First-principles data

AlN(0001) with 3/4 ML F, relative to top-layer Al, etch step *AlF + *N + HF(g) + HF(g) → *AlF-F + *N-H + HF(g) (HF splitting its H-F bond over AlF and N, with a second HF as the proton's relay), site with one N initially coordinated to four Al (1.91, 1.93, 1.94, 1.95 Å), 1.00 nm² surface cell
functional: r²SCAN+rVV10
remark: other bonds change too; the polar slab has an unscreened field
ZPE contribution to the overall reaction energy (reactants and products both separated): 0.13 eV

GaN(10-10) with all top-layer Ga and N atoms singly terminated by NH2 and H, respectively, etch step *Ga + *NH2 + HCl(g) → *Ga-Cl + NH3(g) (HCl turning NH2 into NH3), in-plane cell area of 0.99 nm²
functional: r²SCAN+rVV10
ZPE contribution to the overall reaction energy (reactants and products both separated): 0.07 eV

amorphous WO3 network, reaction W-O + H2 → W-H + H-O of one molecule with one W-O bond, at a typical W–O–W linkage of 170°, breaking bond 2.02 Å, target W bonded to 5 O, leaving O to 2 W
functional: r²SCAN+rVV10
remark: a learned potential made the glass; other bonds change too; its cells are open ones, with large voids; reducing the cations instead may be far more favourable; the attacked bond doesn't fully break
zero-point contribution to the energy of reaction (referenced to the isolated molecule and pristine glass): 0.25 eV

Ge(001)-(2×1) with all other surface sites capped by H, reaction Cl* + H* → HCl(g) (recombinative desorption) at neighbouring atoms of two dimers in one row (Ge-Cl and Si-H), surface supercell of 2.56 nm²
functional: r²SCAN+rVV10
change in zero-point energy on reaction to the separated products: -0.07 eV